1. wurtzite GaN [P63mc], Mn on Ga's site next to a vacancy of N, charge +1, spin 2, about Cs symmetry, nucleus: Ga with 4 N at 1.93 to 1.95 Å, 3.23 Å from the atom with the most spin, mean of 2 alike: r2SCAN on HSE06 geometries nuclear quadrupole coupling constant (NQCC) of gallium-69 -3.98 MHz, integrated spin magnetization in the atom's Voronoi volume 0.015 electrons
2. beta-Ga2O3, C(O)–Fe(Ga), charge +1, spin 2, on the Ga site with 6 O at a mean 2.00 Å and the O site with 3 Ga at a mean 1.87 Å, about Cs symmetry, nucleus: Ga with 6 O at 1.93 to 2.08 Å, 3.08 Å from the atom with the most spin, mean of 2 alike: DD-PBE0 on HSE06 geometries (remark: may be spin-contaminated) nuclear quadrupole coupling constant (NQCC) of gallium-69 12.1 MHz, integrated spin magnetization in the atom's Voronoi volume 0.003 electrons